DFT results

compound & symmetry & system & functional & avg. Bader charge (4 Ge sites, 4.5 Å from defect center) [e] & Bader charge of one Ge atom 4.6 Å from the defect center [e] \\
\hline
diamond-cubic germanium & No. 227 & substitutional Si paired with a F interstitial defect, at the measured lattice, charge +1 & r²SCAN & 0.01 & 0.01 \\